First-principles data

1. low-density non-crystalline InGaZnO4 (mass density 5.53 g/cm³), Zn atom (bonded to 4 O at 1.96 to 2.06 Å), melt-quench model no. 2, without defects: LAK on r2SCAN geometries (remark: such values missed their lab check; a learned potential made the glass; the sign means little, as η is near 1) ⁶⁷Zn NMR quadrupolar coupling parameter C_Q -10.9 MHz